Simulation summary

We ran scalar-relativistic r²SCAN on an isolated P⁰–La⁰ atom pair (zero of energy at infinitely separated atoms, lowest electronic state obtained) (remark: not checked against measurements) and found that its pair potential V(r) at r = 0.6 Å is 864.8 eV, its pair potential V(r) at r = 0.7 Å is 518.2 eV, its pair potential V(r) at r = 0.8 Å is 330.0 eV and its pair potential V(r) at r = 0.9 Å is 223.7 eV.
When N_O in amorphous In-Ga-Zn-O (In:Ga:Zn = 1:1:4) (O position with an original first shell of Ga at 1.83 Å, Zn at 1.98 Å and In at 2.05 Å, E_C − E_F = 0, w.r.t. ½N₂ and ½O₂) is calculated with DD-PBE0 (remark: a learned potential made the glass; not checked against measurements, and a related check on crystals missed; one site in one model), the charged-state formation energy (q = +1) is 5.79 eV and the charged-state formation energy (q = -1) is 3.99 eV.
When 3C-SiC (F-43m) at a substitutional Sb doping level of 7.6×10²⁰/cm³ (1.56% of C sites) (periodic charge-neutral doping, pristine r2SCAN lattice constants, SOC not included) is calculated with HSE06 on r²SCAN geometries (remark: not checked against measurements; the valence band edge is ill-defined), the energy shift upon doping of the lowest component of the split valence band maximum is -0.190 eV, the share of the valence-band-edge spectral weight in the lowest split level is 59 %, the shift of the second-lowest VBM sublevel (doped − undoped) is 0.362 eV and the spectral weight carried by the second-lowest component of the split valence band maximum is 38 %.
When gaseous GeH2 (name: germylene) is calculated with binary-encounter-Bethe (BEB) theory on Hartree-Fock orbitals with an ωB97M-V threshold (remark: not checked against measurements), the k_iz (Maxwellian, T_e = 2 eV) is 3.1e-16 m³/s, the k_iz (Maxwellian, T_e = 3 eV) is 2.1e-15 m³/s, the k_iz (Maxwellian, T_e = 5 eV) is 1.1e-14 m³/s and the k_iz (Maxwellian, T_e = 10 eV) is 4.7e-14 m³/s.
When Ru(CO)₃ adsorbed on the Ru(0001) surface is calculated with rev-vdW-DF2, the shortest adsorbate-surface Ru-Ru bond length is 2.50 Å, the shortest interfacial C–Ru bond, adsorbate C to surface Ru is 2.00 Å, the adsorbate Ru–O bond length is 2.14 Å, the maximum C–O bond distance in the adsorbate is 1.26 Å and the maximum Ru–C bond distance in the adsorbate is 2.03 Å.
When the elementary step SiClI₂* + * → SiClI* + I* on CoSi₂(111) with Si termination is calculated with harmonic transition-state theory on rev-vdW-DF2 (remark: this method missed its lab check on barriers), the log₁₀ of the forward rate constant k_f (s⁻¹) at 200 °C is 12.2, the log₁₀ of the forward rate constant k_f (s⁻¹) at 300 °C is 12.2, the log₁₀ of the forward rate constant k_f (s⁻¹) at 400 °C is 12.2 and the log₁₀(k_−1/s⁻¹), reverse step, per site with θ = 1 for each reacting adsorbate, T = 300 °C is 8.4.
We ran rev-vdW-DF2//r²SCAN+rVV10 on GeCl₄ adsorbed on silicon (100)-(2×1) terminated with one Cl per dimer atom (undissociated, 0.85 molecules/nm²) (remark: not checked against measurements) and found that its adsorbate binding energy E_b (more negative = stronger binding) is -0.27 eV.
We ran HSE06//r²SCAN+rVV10 on the initially bare rutile TiO₂(110) surface at HCl coverage of 0.9 nm⁻² (1.15 nm^2 surface supercell) (remark: sensitive to the slab's thickness) and found that its E_v of the slab's upper half relative to E_vac is -8.62 eV and its lowest unoccupied state in the upper half of the slab, referenced to the vacuum level is -4.96 eV.
When a surface Hf atom (bonded to 7 O, and to F of the adsorbate; 4.4 Å below the adsorbate-free surface's top heavy atom; one of 2 alike) beside reacted ClF3 (split into ClF (with no bond to the surface) and 2 × F (on Hf)) on non-crystalline HfO₂ carrying 6.7 OH per nm² of surface (coverage = 0.84/nm2) is calculated with r²SCAN on r²SCAN+rVV10 geometries (remark: one small patch, and a learned potential made the glass; other products may be lower), the ground-state Bader charge of Hf is 2.62 e, the Q_Bader of Hf (final state, incl. core-hole charge) is 2.77 e and the CLS_max − CLS_min for Hf 4f7/2 over like atoms (initial state) is 0.08 eV.
When tetrakis(dimethylamido)hafnium adsorbed on a full inhibitor layer of butylphosphonic acid (bound by BuPO3H2 + OH* → PC4H10O3* + H2O; 5.4 per nm²), less one molecule per cell, on non-crystalline Al₂O₃ with 7.2 surface OH groups per square nanometer (simulation cell cross-section 1.11 nm²) is calculated with r²SCAN+rVV10 (remark: not checked against measurements; one patch of a glass that a learned potential made; the reference layer relaxed to a lower form; the slab has a lower form), the E_ads of the molecule (negative = bound) is -0.91 eV.
When the reaction Si-N + H2 → Si-H + H-N of one molecule with one Si-N bond in amorphous SiOCN with 11% H (modelled as Si40O40N18C10H14) (at one 1.73 Å bond picked as typical, with the attacked Si bonded to 2 O, 1 N and 1 C, and the leaving N to 3 Si at angles of 116° and 118° to the bond) is calculated with r²SCAN on r²SCAN+rVV10 geometries (remark: the same calculation in r2SCAN+rVV10 missed its lab check on reaction energies; the glass is a bond-switching model; the attacked bond doesn't fully break), the energy of reaction from the separated gas molecule and glass, negative when energetically favored is 1.83 eV.
When a Zn atom (bonded to 4 O; 2.86 Å from the defect) at interstitial H (charge -1; as a hydroxyl; nearest metals In at 2.5 Å, In at 2.5 Å, In at 2.6 Å, Zn at 2.9 Å and Ga at 3.1 Å) in am-InGaZnO₄ is calculated with r²SCAN (remark: not checked against measurements; a learned potential made the glass; metals trap two of the electrons, and in HSE06 such forms are almost never as stable as charge +1; includes a lasting rearrangement of the glass; without the cell's charged background, about 0.2 eV higher per unit of positive charge; with the core hole its sign may differ), the Zn 1s binding energy shift in the initial-state approximation, relative to the Zn mean in the pristine film is 0.35 eV and the Zn 1s binding energy shift in the initial-state approximation, relative to the same atom without the defect is 0.08 eV.
We ran r²SCAN ΔSCF on r²SCAN+rVV10 geometries on an N atom (in H7NSi3; bonded to 3 Si, and to Al of the surface) of reacted trisilylamine (split into H7NSi3 (on Al and Ni) and 2 × H (on Ni)) on clean NiAl(110) slab (coverage = 1.08/nm2) (remark: its lab check passed, but had no case like this; other products may be lower) and found that its BE(N 1s) relative to the Fermi edge with single-line experimental calibration is 397.73 eV.
When an In atom (bonded to 5 O; 4.00 Å from the defect) at an O vacancy (charge +2; the missing O was bonded to 3 Ga; nearest metals Ga at 1.9 Å, Ga at 1.9 Å, Ga at 2.4 Å, Zn at 2.7 Å and Zn at 3.1 Å) in amorphous indium gallium zinc oxide with an atomic ratio of In:Ga:Zn = 1:3:2 is calculated with HSE06 on r²SCAN geometries (remark: such values missed their lab check, which had only other elements; a learned potential made the glass; the sign means little, as η is near 1), the nuclear quadrupole interaction constant C_Q(¹¹⁵In) is -159 MHz.
We ran dielectric-dependent range-separated hybrid r²SCAN on Cu-for-B substitution in a suspended h-BN monolayer (remark: the conduction band edge is a weakly bound state; such values missed their lab check) and found that its E_CBM - E(0/−1) is 3.61 eV.
When Ir on Si's site in 4H-SiC in P63mc (in its lowest form at each charge) is calculated with HSE06 (remark: not checked against measurements), the change in defect formation energy at -1.5% volumetric strain under hydrostatic deformation, charge state +1, Fermi level at the VBM is 121 meV, the change in defect formation energy at +1.5% volumetric strain under hydrostatic deformation, charge state +1, Fermi level at the VBM is -116 meV, the strain-induced shift in formation energy under -2% in-plane biaxial strain on (001), q = +1, E_F = E_VBM is 374 meV, the strain-induced shift in formation energy under +2% in-plane biaxial strain on (001), q = +1, E_F = E_VBM is -193 meV, the formation enthalpy change of the defect in charge state +1 with uniaxial loading along [100] to -1% strain, preferred orientation, Fermi energy at the valence-band edge is 124 meV and the formation enthalpy change of the defect in charge state +1 with uniaxial loading along [100] to +1% strain, preferred orientation, Fermi energy at the valence-band edge is -22 meV.
We ran r²SCAN ΔSCF on r²SCAN+rVV10 geometries on an O atom (in ClMoO2; bonded to Mo, and to Zr of the surface) of the adsorbed product of the step O-H* + MoO2Cl2 → O-MoO2Cl* + HCl on hydroxylated (001) face of monoclinic-phase ZrO₂ bearing 7.5 bridging OH groups per square nanometer (coverage = 0.93/nm2) (remark: its lab check passed, but had no case like this; the product may have lower forms) and found that its O 1s core ionization energy (relative to the vacuum level of the surface with no adsorbate, calibrated using one experimental peak) is 535.86 eV, its E_B(O 1s) − E_B(substrate O 1s) is 0.84 eV, its O 1s CLS in the initial-state approximation, relative to the substrate peak is 0.98 eV and its O 1s final-state shift vs. the substrate line is -0.14 eV.
When dissociative ionization of gaseous BiI by electron impact to give Bi + I⁺ + 2 e⁻ is calculated with r²SCAN-D4//ωB97X-D3(BJ) (remark: not checked against measurements), the thermochemical threshold E_th(0 K) is 12.58 eV.
When the N_O–N_O center in alpha-quartz SiO₂ in P3₂21, No. 154 (charge +1, spin 1/2, about C1 symmetry, nucleus: Si with 3 O at 1.59 to 1.62 Å and 1 N at 1.85 Å, 2.79 Å from the atom with the most spin) is calculated with r²SCAN on HSE06 geometries, the Voronoi atomic spin population ρ is 0.002 electrons.
When an O atom (bonded to 1 Al at 1.90 Å and 2 In at 2.00 to 2.10 Å; 2.8 Å from the defect's centre; 0.6 Å into the amorphous In3GaZn2O8 from the interface) at an O vacancy with added F (charge +1; 2.6 Å into the amorphous In3GaZn2O8 from the interface) in a stack of amorphous Al2O3 on amorphous In3GaZn2O8 is calculated with HSE06 ΔSCF (remark: atoms' shifts narrowly missed their lab check; one small model of the interface), the ΔBE(O 1s) vs. the interior mean of defect-free amorphous In₃GaZn₂O₈ is 0.32 eV.
When interstitial O in a stack of monoclinic HfO2(010) between TiN(001) electrodes (2.3 Å inside the electrode from interface 1, 9.4×10¹³ per cm²) is calculated with r²SCAN (remark: one site in one model; the defect moves or rebonds away from this site), the shortest bond length of the O atom, to Ti is 2.09 Å and the charge state of the O atom by Bader charge partitioning is -1.40 e.
When 1/3[112̄0](0001) slip in hexagonal MoC in P6̄m2, No. 187 is calculated with r²SCAN (remark: not checked against measurements), the unstable stacking fault energy γ_usf with in-plane relaxation also allowed is 2231 mJ/m² and the u_max/u_slip on the γ-line, relaxed both normal to the plane and sideways is 0.3.
When substitutional Si on the Cu site at the 1/2⟨110⟩ 60° dislocation in cubic Cu in Fm3̄m, No. 225 (b = 1/2⟨110⟩, line direction ⟨110⟩, slip plane (111), defect spacing of 7.6 Å along the line) is calculated with r²SCAN on PBEsol geometries (remark: this method missed its lab check), the E_b to the dislocation, positive if attractive is 0.14 eV.
When an O atom (bonded to 3 In and 1 Ga; 3.45 Å from the defect) at interstitial H (charge -1; as H on metal; nearest metals In at 1.8 Å, Zn at 2.0 Å, In at 2.8 Å, In at 2.9 Å and Ga at 2.9 Å) in amorphous In-Ga-Zn oxide (In:Ga:Zn = 2:1:1) is calculated with r²SCAN (remark: not checked against measurements; a learned potential made the glass; usually not the lowest form at this charge; without the cell's charged background, about 0.2 eV higher per unit of positive charge; with the core hole its sign may differ), the O 1s binding energy shift in the initial-state approximation, relative to the O mean in the pristine film is 0.12 eV and the O 1s binding energy shift in the initial-state approximation, relative to the same atom without the defect is -0.02 eV.